Calculated properties

## thorium at the coincidence interface joining Ir(111) to a graphene bilayer, 0.83 nm² per solute atom, 13:16 coincidence of surface unit cells, 13.9° in-plane rotation, strain in graphene of -0.5% and -0.5%
rev-vdW-DF2 results
remark: the same calculation in r2SCAN missed its lab check; an idealized interface, with no sites tried inside the graphene
Rice-Wang ΔW_sep per solute, solute retained on the cleaved Ir surface (< 0 embrittling): 0.38 eV

## tungsten solute at the Σ11[1-10](113) symmetrical tilt grain boundary in face-centered cubic rhodium, Γ = 1/0.84 atoms/nm²
DFT-r2SCAN results
remark: only its sign was checked against measurements
effect of solute on work of separation, per solute atom, Rice-Wang (positive = cohesion-enhancing, negative = embrittling), ground-state solute site on either fracture surface: -0.07 eV
change in ideal work of separation per area, solute in its most stable free-surface site on either side: -0.01 J/m2

## interstitial N at the coincidence interface of B20 CoSi(001) with N-terminated TiN(111), solute coverage 1 atom per 1.15 nm², 6:15 coincidence cell, 0° rotation, TiN strained 1.5% and -2.4%
DFT-r2SCAN results
remark: this method missed its lab check; an idealized interface, with no sites tried inside the TiN; may not be fully relaxed; the host has moments that may be an artifact; the interface was relaxed in a higher electronic state
change in Griffith work of interfacial separation per solute atom (Rice-Wang, negative if embrittling), solute on the CoSi fracture surface: 0.02 eV
ΔW_sep/A, solute on the CoSi fracture surface: 0.00 J/m2

## interstitial F at the coincidence interface of Si-terminated CoSi2(111) with two sheets of graphene, one solute atom per 1.10 nm², matched at 3:7 surface cells, rotated by 10.9°, graphene strained by 0.1% and 0.1%
r2SCAN+rVV10 results
remark: the same calculation in r2SCAN missed its lab check; an idealized interface, with no sites tried inside the graphene
change in Griffith work of interfacial separation per solute atom (Rice-Wang, negative if embrittling), solute on the CoSi2 fracture surface: -0.50 eV
ΔW_sep/A, solute on the CoSi2 fracture surface: -0.07 J/m2

## H impurity at the fcc-Cu Σ13(510)[001] STGB, Γ = 1/0.98 atoms/nm²
DFT-r2SCAN results
remark: only its sign was checked against measurements
solute-induced change in the work of separation per solute atom in the Rice-Wang model, solute staying where cleavage leaves it (negative = embrittling): -0.38 eV
Δ(2γ_int), solute left at its as-cleaved site: -0.06 J/m2

## Al on the Si site at the (011) twin boundary in MnP-type NiSi, Γ = 1/0.66 atoms/nm²
DFT-r2SCAN results
remark: not checked against measurements
effect of solute on work of separation, per solute atom, Rice-Wang (positive = cohesion-enhancing, negative = embrittling), ground-state solute site on either fracture surface: -0.01 eV
change in ideal work of separation per area, solute in its most stable free-surface site on either side: 0.00 J/m2
segregation energy at the free surface for the solute in its preferred site on either fracture surface, zero at a substitutional site in bulk NiSi (negative = segregates): 0.05 eV

## S substituting for Si at the coincidence interface of tetragonal MoSi2(110) with bcc Ta(110), A = 1.06 nm² per solute, coincidence lattice of 3:7 surface meshes, azimuthal rotation 24.7°, Ta strained by 1.4% and -3.1%
DFT-PBEsol results
remark: the same calculation in r2SCAN missed its lab check; an idealized interface, with no sites tried inside the Ta; the conductor would break within itself first
change in Griffith work of interfacial separation per solute atom (Rice-Wang, negative if embrittling), solute on the MoSi2 fracture surface: -0.91 eV

## Si replacing Cu at the metastable configuration of the θ-CuAl2 Σ5 (310)[001] symmetric tilt GB, Γ = 1/0.91 atoms/nm²
DFT-r2SCAN results
remark: not checked against measurements
effect of solute on work of separation, per solute atom, Rice-Wang (positive = cohesion-enhancing, negative = embrittling), ground-state solute site on either fracture surface: -0.86 eV
change in ideal work of separation per area, solute in its most stable free-surface site on either side: -0.15 J/m2
segregation energy at the free surface for the solute in its preferred site on either fracture surface, zero at a substitutional site in bulk CuAl2 (negative = segregates): -0.97 eV

## interstitial N at the coincidence interface of NiAl(110) with bcc Ta(110), A = 0.70 nm² per solute, coincidence lattice of 2:3 surface meshes, azimuthal rotation 0°, Ta strained by 0.1% and 0.1%
DFT-PBEsol results
remark: the same calculation in r2SCAN missed its lab check; an idealized interface, with no sites tried inside the Ta; the conductor would break within itself first
change in Griffith work of interfacial separation per solute atom (Rice-Wang, negative if embrittling), solute on the NiAl fracture surface: 2.28 eV

## P substituting for Al at the coincidence interface of Al3Sc(111) with Ta-terminated WC-type TaN(0001), solute coverage 1 atom per 0.87 nm², 1:4 coincidence cell, 0° rotation, TaN strained -1.6% and -1.6%
RPBE results
remark: the same calculation in r2SCAN missed its lab check; an idealized interface, with no sites tried inside the TaN; the conductor would break within itself first
change in Griffith work of interfacial separation per solute atom (Rice-Wang, negative if embrittling), solute on the Al3Sc fracture surface: -0.74 eV

## F segregant at the Ti-terminated Ru(0001)/TiN(111) coincidence interface, solute coverage 1 atom per 1.01 nm², 16:13 coincidence cell, 13.9° rotation, TiN strained 0.3% and 0.3%
RPBE results
remark: the same calculation in r2SCAN missed its lab check; an idealized interface, with no sites tried inside the TiN; the conductor would break within itself first
change in Griffith work of interfacial separation per solute atom (Rice-Wang, negative if embrittling), solute on the TiN fracture surface: -3.89 eV

## C at the Mo(110)/TaN(0001) coincidence interface with Ta-terminated WC-type TaN, solute coverage 1 atom per 1.05 nm², 15:14 coincidence cell, 0.4° rotation, TaN strained 1.4% and -0.7%
RPBE results
remark: the same calculation in r2SCAN missed its lab check; an idealized interface, with no sites tried inside the TaN
change in Griffith work of interfacial separation per solute atom (Rice-Wang, negative if embrittling), solute on the TaN fracture surface: 0.32 eV